Task: estimate the HSE result for CsAgCdO2 (space group C2/m).
Answer: lowest Γ-point phonon frequency excluding acoustic modes (imaginary reported as negative) 17.42 cm-1

Task: estimate the r²SCAN result for ordered Na0.5Li1.5BF5 (space group C2/m) (biaxially strained by +1% in the (001) plane).
Answer: elastic strain energy 0.579 meV atom⁻¹ and mean in-plane stress σ∥ (positive = tensile) 0.861 GPa

Q: What does SevenNet-0 (machine-learned potential) give for La2CrMoO8 (space group C2) (uniaxial [001] strain of +2%)?
A: The elastic strain energy is 1.021 meV atom⁻¹ and the σ (uniaxial, tension positive) is 1.012 GPa.

Task: estimate the GGA-PBEsol result for AgBC4N4 (space group P-43m) (+2.25% uniaxial deformation along [111], cell otherwise fixed).
Answer: lowest Γ-point phonon frequency excluding acoustic modes (imaginary reported as negative) 66.00 cm-1, orientationally averaged electronic relative permittivity εr,∞ 2.574, directionally averaged long-wavelength refractive index 1.605 and refractive index difference ne − no 0.012